First-principles data

We ran transition-state theory on rev-vdW-DF2//r²SCAN+rVV10 on the reaction Ru(C6H6)(chd) → Ru(chd)* + C6H6* (Ru(C6H6)(chd) = (benzene)(1,3-cyclohexadiene)ruthenium) on bare Cu(111) surface (cell footprint 0.88 nm², gas pressure set to 10 Pa) (remark: this method missed its lab check on sticking probabilities; a by-product's leaving isn't counted; a structure isn't fully relaxed; crowded by its periodic images; from a constrained structure, not a true saddle; with estimated vibrations) and found that its log10 of the net rate per site in s⁻¹, ignoring competing reactions (150 °C) is -13.3, its log10 of the net rate per site in s⁻¹, ignoring competing reactions (250 °C) is -10.9, its log10 of the net rate per site in s⁻¹, ignoring competing reactions (350 °C) is -9.3 and its log10 of the net rate per site in s⁻¹, ignoring competing reactions (450 °C) is -9.2.
We ran rev-vdW-DF2//r²SCAN+rVV10 on the reaction CoCp(CO)2 → Co(C5H5)(CO)* + CO (CoCp(CO)2 = dicarbonyl(cyclopentadienyl)cobalt) at a full inhibitor layer of (dimethylamino)trimethylsilane (bound by SiMe3(NMe2) + H* → SiC3H9* + C2H7N; 2.8 per nm²), less one molecule per cell, on amorphous SiO<sub>2</sub> with 4.1 OH/nm² (cell footprint 1.45 nm²) (remark: not checked against measurements; one patch of a glass that a learned potential made; the slab has a lower form) and found that its reaction energy (from the separated reactants to the adsorbed products) is 1.62 eV and its reaction energy (from the separated reactants to the separated products) is 1.63 eV.
We ran transition-state theory on optB88-vdW//r²SCAN+rVV10 on the reaction Si-H* + Mo(PhEt)2 → Si-Mo(PhEt)(PhEt·H)* (Mo(PhEt)2 = bis(ethylbenzene)molybdenum) on H-terminated 4H-SiC(0001) (one H per surface Si atom) (cell footprint 0.98 nm², gas pressure set to 10 Pa) (remark: r2SCAN+rVV10 missed its lab check on sticking probabilities; a higher saddle may lie on the way; a lower path may exist; crowded by its periodic images; on the hexagonally stacked one of this polytype's two terraces; other bonds change too; with estimated vibrations) and found that its log10 of the rate constant of the reaction from the adsorbed state in s⁻¹ (250 °C) is -16.1.
We ran rev-vdW-DF2//r²SCAN+rVV10 on H2O adsorbed on a full inhibitor layer of 3-hexyne (bound by hexyne + H* → C6H11*; 2.7 per nm²) on a-MoO<sub>3</sub> with 4.1 OH/nm² (Mo native oxide model) (cell footprint 1.46 nm²) (remark: r2SCAN+rVV10 missed its lab check on layers' densities and losses; one patch of a glass that a learned potential made) and found that its molecular adsorption energy (negative if bound) is -0.81 eV.